Computed values

HSE06 predicts that AuAlSe2O8 in C2/m has a calculated band gap of 3.22 eV.
evGW0@r2SCAN gives monoclinic ordered InP0.5Sb0.5 in Cm a calculated band gap of 0.47 eV.
HSE06 predicts that cubic potassium lithium sulphate in F-43m has a calculated band gap of 6.57 eV.
Experiment gives unstrained ZnS (2H, P63mc) a band gap of 3.91 eV (2 K, gap at Gamma). LDA predicts that 2H-zinc monosulfide ((10-10) in-plane biaxial strain of +1%) has a calculated band gap of 1.84 eV.
HSE12 gives hexagonal Ir1 Pd1 in P-6m2 a calculated band gap of 0.00 eV.
HSE06 gives Mg2PtAuSb2 in P-4m2 a calculated band gap of 0.00 eV.
N12 predicts that orthorhombic Al3 As4 Ga2 P1 in Imm2 has a calculated band gap of 1.47 eV.
r²SCAN predicts that tetragonal Cu1 Mg2 Ti1 in I4/mmm (in the Mg2ZrCu lattice) has a calculated band gap of 0.00 eV.
mBJ gives orthorhombic magnesium monosulfide in Pmmn a calculated band gap of 5.02 eV.
HISS gives orthorhombic Bi6 Cd4 O13 in Amm2 a calculated band gap of 3.17 eV.
rVV10 gives monoclinic Bi2 O4 Sr1 in C2/m (-1% [001] uniaxial strain) a calculated band gap of 2.29 eV.
r2SCAN+SOC predicts that trigonal Mo1 Ru3 Ta1 Ti1 in P3m1 has a calculated band gap of 0.00 eV.